| Formula | Space group | Case | Functional | Remark | Result |
|---|---|---|---|---|---|
| NaCaLuH6 | No. 174 | biaxial ε∥ = -0.8%, (11-20) plane | r²SCAN | doubtful | hole mass (harmonic mean over directions) 1.762 m_e |
| Rb2TiWN4 | I-4 | -1% biaxial strain in the (001) plane | r²SCAN | - | volume 18.4 Å³/atom |